Computed values

According to r²SCAN ΔSCF on r²SCAN+rVV10 geometries, a surface O atom (bonded to Zn, and to Si of the adsorbate; accepting an H bond from O; 0.6 Å above the adsorbate-free surface's top heavy atom) beside reacted trisilylamine (split into H8NSi3 (on O and Zn) and H (on Zn)) on hydroxylated wurtzite ZnO(0001), with 5.6 bridging OH per nm² (coverage 0.92 per nm²) (remark: its lab check passed, but had no case like this; the slab has an unscreened polarization field; other products may be lower) has a relaxation contribution to the O 1s chemical shift with respect to the substrate peak of 0.89 eV. According to r²SCAN ΔSCF, a vacant Ge site next to the H interstitial in α-quartz GeO2 in P3121, No. 152 (charge -3, atom: O with 1 H at 1.06 Å and 1 Ge at 1.72 Å, 1.1 Å from the defect) (remark: such values missed their lab check) has a final-state contribution to the O 1s core-level shift relative to the perfect crystal of 0.24 eV.